Calculated properties

Crystal; Symmetry; System; Method; Remark; Result
Ag3AuS2; #155; -; HSE06; -; theoretical Eg 2.11 eV
SrLu2Se4; #227; -; PBEsol; -; theoretical direct gap Eg,dir 2.239 eV
In6AlP5As2; R3m; -; PET-OMat-S (machine-learned potential); -; ΔHf -0.27 eV per atom
Ba2MgSeO6; #225; -; mBEEF; -; conduction-band effective mass 0.33 m0
AuGeTe4; C2/m; -; PBEsol; -; theoretical Eg 0.00 eV
NaSr2AcTe2Se2; P2/m; -; PBEsol; -; lowest optical phonon frequency at Γ (imaginary shown as negative) 43.55 cm^-1
GeHfO4; #65; -; r²SCAN; -; ΔHf -2.71 eV per atom
Ga2GeTe; #122; -; DD-r2SCANH; -; theoretical direct gap Eg,dir 1.002 eV
Pd9InSb2; #164; +2.25% shear strain between [0001] and [1-100]; PBEsol; without LO-TO splitting; highest phonon wavenumber at q = 0 (without LO–TO splitting) 207 cm^-1
InAl2Ga2PAs4; #8; -; optPBE-vdW; doubtful: it includes the strain energy of another functional's geometry; ΔE_mix vs. Cm InAl4PAs4 and Cm InGa4PAs4 0.491 meV per atom
K3Ta2NbO9; P-3m1; -; PBEsol; -; K0 199 GPa
PbSe2; #140; +1.5% biaxial strain in the (001) plane, other dimensions held; LDA; -; lowest optical phonon frequency at Γ (imaginary shown as negative) -49.50 cm^-1
LaMn2Si2; #139; -; HISS; doubtful; lowest optical phonon frequency at Γ (imaginary shown as negative) 138.0 cm^-1
Na3TeF; #221; +3.6% uniaxial strain along [111], other dimensions held; r²SCAN; -; static dielectric constant ε0 10.6
CaNaSCl; #160; -; rVV10; -; conduction-band effective mass 0.37 m0
ZrIrSb; #216; -; PBEsol; -; static dielectric constant ε0 22.2
K2GaAlO4; I-4; -; HSE06; -; lowest optical phonon frequency at Γ (imaginary shown as negative) 94.43 cm^-1
ZrS3; P21/m; -3% uniaxial strain along [010]; LDA; -; V/N 19.1 Å³ per atom
Mn3Si; #123; -; PBEsol; doubtful: the cells may differ in a second way, such as a distortion that only some of them made, so their differences needn't come from the stated change; highest Γ-point phonon frequency of the simulation cell 396.5 cm^-1
VZn3; #221; -; r²SCAN; -; "density of states N(E) averaged over approximately EF ± 0.2 eV 0.472 states/eV per atom; mean magnitude of the group velocity on the Fermi surface 3.815 10⁵ m/s"
HfZr3Se6Te2; #156; -0.75% biaxial strain in the (0001) plane; r2SCAN+D3(BJ); -; "density of states N(E) averaged over approximately EF ± 0.4 eV 0.189 states/eV per atom; E_strain 1.124 meV per atom; ⟨σ∥⟩ (tension positive) -0.932 GPa"
NaLiScMnSe4; P2/m; -; PBEsol; -; "ΔE_mix vs. P2/m Li2ScMnSe4 and P2/m Na2ScMnSe4 22.91 meV per atom; Poisson's ratio νH in the Hill approximation 0.280; longitudinal acoustic velocity (polycrystalline average) 4.238 km/s; transverse sound velocity vt of the polycrystalline aggregate 2.342 km/s; Debye temperature from elastic wave velocities 283.8 K"
Cd5S3Te2; I-4m2; -; HSE06; -; "cell length a 4.373 Å; cell parameter along the c axis 30.43 Å; ρ_calc 5.212 g/cm^3; mean NN distance 2.645 Å; shortest S–X distance (X in the first shell) 2.574 Å; distance from S to its farthest first-shell neighbor 2.585 Å"
Mg3Te2S; #9; -; r2SCAN+D4; -; "relative permittivity εr (electronic contribution, averaged over directions) 4.699; directionally averaged long-wavelength refractive index 2.168"